When the bound I–vacancy pair, with the vacancy on the Ta site, in TaN (tantalum nitride) (space group P6̄m2) (iodine with 6 N and 8 Ta in its coordination shell) is calculated with DFT-r2SCAN, the smallest ħω of the three localized I modes in a rigid host lattice is 19 meV, the second-lowest of the three local vibrational mode energies of I (host atoms fixed) is 20 meV and the highest of the three localised-mode energies of iodine (frozen host) is 20 meV.